rev-vdW-DF2 run on elementary step cyclo[C(CH2CH3)CH2CH2CH2CHCH]* → cyclo[C(CH2CH3)CH2CH2CHCHCH]* + H* on the Mo(111) surface finished: breaking C-H bond distance at the TS = 1.51 Å, ν‡ (magnitude of the imaginary frequency, fixed slab) = 854 cm-1, net charge on the adsorbate at the saddle point (Bader partitioning) = -1.02 e, zero-point vibrational energy correction to the forward reaction barrier = -0.13 eV
rev-vdW-DF2 run on CH3C(C)CCH3 + O → CH3C(C)CCH2 + OH reaction with all species adsorbed on Ru(0001) finished: breaking C-H bond distance at the TS = 1.45 Å, H-O bond length in the transition state (forming bond) = 1.24 Å, ν‡ (magnitude of the imaginary frequency, fixed slab) = 1412 cm-1, net charge on the adsorbate at the saddle point (Bader partitioning) = -1.47 e, zero-point vibrational energy correction to the forward reaction barrier = -0.14 eV